DFT results

At the PBEsol level, rhombohedral HgPbTe2 in R-3m shows a DOS within ~0.2 eV of EF of 0.355 states/eV per atom and a mean Fermi velocity ⟨vF⟩ of 7.054 10⁵ m/s. At the PBE level, B31 nickel monosilicide (pressure: 8 GPa) shows a DOS within ~0.2 eV of EF of 0.226 states/eV per atom. At the MS2 level, β-elemental tin (-1.6% axial strain in the [110] direction) shows a DOS within ~0.2 eV of EF of 0.489 states/eV per atom and a mean Fermi velocity ⟨vF⟩ of 12.57 10⁵ m/s. At the revPBE level, cubic CuPbK2Br6 in Fm-3m (remark: doubtful) shows a DOS within ~0.2 eV of EF of 0.260 states/eV per atom. According to LDA, PbSnS2 in R3m (on the lattice of PbHgS2) has a DOS within ~0.2 eV of EF of 0.256 states/eV per atom and a mean Fermi velocity ⟨vF⟩ of 3.215 10⁵ m/s. At the PBE level, rhombohedral Zr5C2N3 in R-3m shows a DOS within ~0.2 eV of EF of 0.255 states/eV per atom. According to PBE+D3(BJ), hexagonal ReVS2Te2 in P-6m2 ((0001) biaxial strain, ε = +3%) has a DOS within ~0.2 eV of EF of 0.660 states/eV per atom, an energy relative to the unstrained structure of 18.18 meV per atom and a mean in-plane stress σ∥ (positive = tensile) of 4.482 GPa. At the PBEsol level, trigonal Mg3Pd2 in P-3m1 shows a DOS within ~0.2 eV of EF of 0.378 states/eV per atom, an unscreened plasma energy averaged over polarisation directions of 6.547 eV, a ħω_p,ab of 6.452 eV, a Drude plasma energy ħω_p along the c axis of 6.734 eV, a (ρλ)_avg over directions of 10.38 10⁻¹⁶ Ω m² and a basal-plane ρλ of 10.86 10⁻¹⁶ Ω m². According to LDA, PbGeMo2Te6 in R3 (+1% biaxial strain in the (0001) plane) has a DOS within ~0.2 eV of EF of 0.575 states/eV per atom, a degree of spin polarisation around EF of 48.37 % and a largest local magnetic moment (spin contribution) of 1.644 μB. According to LAK, hexagonal Pd2Ge in P63/mmc (pressure: 6 GPa) has a DOS within ~0.2 eV of EF of 0.422 states/eV per atom. According to PBEsol, a free-standing 2D crystal of tantalum(IV) selenide (TaSe2) has a DOS within ~0.2 eV of EF of 0.608 states/eV per atom and an average in-plane Young's modulus of the sheet of 80.79 N/m. At the LDA level, tetragonal WHfO4 in I-4m2 shows a DOS within ~0.2 eV of EF of 0.395 states/eV per atom. According to PBE, trigonal VGaC2 in P3m1 (+4.5% strain along the [0001] axis, no transverse cell relaxation) (remark: doubtful) has a DOS within ~0.2 eV of EF of 0.270 states/eV per atom. At the PBE level, TaNiSi in F-43m shows a DOS within ~0.2 eV of EF of 0.738 states/eV per atom and a mean Fermi velocity ⟨vF⟩ of 3.778 10⁵ m/s. According to LDA, trigonal CuGe2SnO5 in P3m1 has a DOS within ~0.2 eV of EF of 0.261 states/eV per atom. According to WC, orthorhombic NiCoSi2 in Pmm2 (-1.5% axial strain in the [001] direction) has a DOS within ~0.2 eV of EF of 0.388 states/eV per atom, a mean Fermi velocity ⟨vF⟩ of 3.808 10⁵ m/s, a degree of spin polarisation around EF of -24.29 % and a largest local magnetic moment (spin contribution) of 0.298 μB. At the PBE level, CrMoN2 in P-3m1 (+2.4% biaxial strain in the (0001) plane, other dimensions held) (remark: doubtful) shows a DOS within ~0.2 eV of EF of 0.742 states/eV per atom, a mean Fermi velocity ⟨vF⟩ of 3.989 10⁵ m/s, an energy relative to the unstrained structure of 23.32 meV per atom and a mean in-plane stress σ∥ (positive = tensile) of 16.23 GPa. At the LDA (VWN) level, monoclinic ordered Ta0.5Nb0.5Mo in P2/m (+3.6% axial strain in the [100] direction) shows a DOS within ~0.2 eV of EF of 0.644 states/eV per atom and a mean Fermi velocity ⟨vF⟩ of 6.217 10⁵ m/s. At the LDA (VWN) level, monoclinic Mo7Ti in P2/m (shear strain of +5.4% between the [100] and [010] directions) shows a DOS within ~0.2 eV of EF of 0.567 states/eV per atom. According to PBEsol, TiNbSi4 in Amm2 has a DOS within ~0.2 eV of EF of 0.412 states/eV per atom. At the r2SCAN level, rhombohedral VTiC2 in R-3m ((11-20) biaxial strain, ε = +1%) shows a DOS within ~0.2 eV of EF of 0.421 states/eV per atom, a mean Fermi velocity ⟨vF⟩ of 4.148 10⁵ m/s, an energy relative to the unstrained structure of 3.676 meV per atom and a mean in-plane stress σ∥ (positive = tensile) of 6.283 GPa. At the AM05 level, Mn3Fe3GaBi in P-6m2 (-3% uniaxial strain along [0001]) shows a DOS within ~0.2 eV of EF of 0.882 states/eV per atom, a degree of spin polarisation around EF of 12.50 % and a largest local magnetic moment (spin contribution) of 2.094 μB. According to PBEsol, orthorhombic TiWO4 in Cmmm (shear strain of +3% between the [010] and [100] directions) has a DOS within ~0.2 eV of EF of 0.585 states/eV per atom, an energy relative to the unstrained structure of 1.403 meV per atom and a shear stress of 1.401 GPa. At the SCAN level, cubic CuAl in Pm-3m shows a DOS within ~0.2 eV of EF of 0.276 states/eV per atom and a mean Fermi velocity ⟨vF⟩ of 9.411 10⁵ m/s.